At the HISS level, a vacant O site with H and F introduced, near the interface of amorphous Al₂O₃ on amorphous InGaZnO₄ (0.7 Å into the amorphous InGaZnO4 from interface 2) (remark: one site in one model; a lower structure may be missing; an unsure charge correction; not checked against measurements) shows a passivation reaction energy (exothermic negative), chemical potentials from H₂ and F₂ molecules, Fermi level at midgap of amorphous InGaZnO₄ of -6.21 eV and a passivation reaction energy (negative if exothermic) from HF (Fermi level at mid-gap of amorphous InGaZnO4) of -3.17 eV.